Simulation summary

DFT-LDA gives Hf3In2Ga3 (P-6m2) a volume per atom of 19.2 Å3/atom.

MACE-MPA-0 (machine-learned potential) gives Ge₂NbReSi₂ (Cm, No. 8) ((001)-plane biaxial strain: -1%) a volume per atom of 14.3 Å3/atom.

PET-OMat-S (machine-learned potential) predicts that Co5Pd (Amm2) has a volume per atom of 11.7 Å3/atom.

DFT-LDA predicts that As₂S₃Y₄ (P-6m2, No. 187) has a volume per atom of 24.0 Å3/atom.

SevenNet-0 (machine-learned potential) gives BaSrTi2O6 (Pmm2) a volume per atom of 13.0 Å3/atom.

GFN1-xTB (tight binding) gives BiSe₃ (R3m, No. 160) a volume per atom of 22.4 Å3/atom.

PBE+D3(BJ) gives AlAs₄Ga₃ (P3m1, No. 156) a volume per atom of 23.1 Å3/atom.

GGA-PBEsol predicts that Ge₃N₈Si₃ (Pm, No. 6) ([100] axis strained uniaxially by +0.75%) has a volume per atom of 11.4 Å3/atom.